crystal	symmetry	case	functional	separation of the gallium–nitrogen neighbours most extended by the load at 0% applied tensile strain [Å]	separation of the gallium–nitrogen neighbours most extended by the load at 1% applied tensile strain [Å]	separation of the gallium–nitrogen neighbours most extended by the load at 2.5% applied tensile strain [Å]	separation of the gallium–nitrogen neighbours most extended by the load at 5% applied tensile strain [Å]	separation of the gallium–nitrogen neighbours most extended by the load at 7.5% applied tensile strain [Å]	separation of the gallium–nitrogen neighbours most extended by the load at 10% applied tensile strain [Å]
gallium(III) nitride	P63mc, no. 186	ordered alloy with Al on 1 of 8 Ga sites, wurtzite structure, neutral Ga7AlN8 cell of symmetry P3m1, in tension along [0001], other stresses relaxed	r2SCAN meta-GGA	1.960	1.971	1.989	2.024	2.070	2.124